Within HSE06, Mg2CdSc6Zn3 (space group Cmmm) is found to have a V/N of 20.8 A^3/atom.
Rb2SF4Cl2 (space group I4/m) was studied in HSE03, where its V/N equals 24.8 A^3/atom.
Al4Sb3As (space group P-43m) was studied in revTPSS, where its calculated energy gap equals 0.92 eV.
K5H4F (space group C2/m) was studied in r2SCAN (remark: doubtful), where its hole eff. mass (directional harmonic avg.) equals 1.992 m_e.
Bi2TlO4F (space group C2/m) was studied in r2SCAN, where its cell length a equals 10.82 Å, its b-axis lattice constant equals 3.492 Å, its lattice parameter c equals 6.796 Å, its calculated density equals 9.982 g/cm³, its ⟨dNN⟩ equals 2.309 Å and its conventional-cell β equals 113.9 °.
Hf3Si5 (space group P-62m) was studied in HSE06, where its enthalpy of formation equals -0.44 eV atom⁻¹.
Within PET-OMat-S (machine-learned potential), Si3C (space group P-4m2) ((001) biaxial strain, ε = -0.8%) is found to have a strain energy per atom of 1.153 meV/atom and a half-trace of the in-plane stress tensor (compression negative) of -1.537 GPa.
LaNiRuSn2 (space group I-4m2) was studied in TM, where its enthalpy of formation equals -0.45 eV atom⁻¹.